First-principles data

## LiZnCl3 (Cmc21), sheet, 1 layer
r²SCAN+D3(BJ) results
electron affinity (EA): 2.7 eV

## Cu2SnBr6, 2D sheet
HISS results
electron affinity (EA): 5.2 eV